First-principles data

A Zn atom (with a share of the trapped electrons; neighbours O at 1.94, 1.96 and 2.25 Å; nearest metal Zn at 2.42 Å; 1.64 Å from the defect) at an O vacancy (charge 0; the missing O was bonded to 2 Ga and 2 Zn; nearest metals Zn at 1.6 Å, Zn at 1.6 Å, Ga at 1.9 Å, Ga at 2.5 Å and Ga at 3.5 Å) in amorphous gallium-zinc oxide (2:1 Ga:Zn) was studied in r2SCAN meta-GGA (remark: a learned potential made the glass), where its gain ΔNs in sphere-integrated s-state occupation, referenced to the same atom in the defect-free system equals 0.05.
A Ga atom (with a share of the trapped electrons; neighbours O at 1.87, 1.93 and 2.02 Å; nearest metal Zn at 2.50 Å; 1.72 Å from the defect) at an O vacancy holding one H (charge -1; as H on metal; the missing O was bonded to 2 Ga and 1 Zn; nearest metals Zn at 1.7 Å, Ga at 1.7 Å, Ga at 2.1 Å, Zn at 3.4 Å and Ga at 3.5 Å) in amorphous gallium-zinc oxide (1:1 Ga:Zn) was studied in r2SCAN meta-GGA (remark: a learned potential made the glass; metals trap two of the electrons), where its gain ΔNs in sphere-integrated s-state occupation, referenced to the same atom in the defect-free system equals 0.17.